We ran r2SCAN+rVV10 on initially bare W(110), after adsorbing 7.1 H per nm² (0.85 nm² cell) (remark: from a provisional projection) and found that its bond-averaged H-W ICOHP for added H atoms with W coordination number 3 is -1.66 eV and its mean H-W bond order (ICOBI) for added H bonded to 3 W is 0.22.